DFT results

tetragonal AlPSe₄ in #82 / PBEsol on HSE06 bands+SOC / electron mobility at 300 K (mean over directions): 57.58 cm²/(V s) / electron mobility at 300 K (in the basal plane): 51.96 cm²/(V s) / electron mobility at 300 K (along c): 68.82 cm²/(V s) / hole mobility at 300 K (mean over directions): 18.96 cm²/(V s) / hole mobility at 300 K (in the basal plane): 18.19 cm²/(V s) / hole mobility at 300 K (along c): 20.51 cm²/(V s)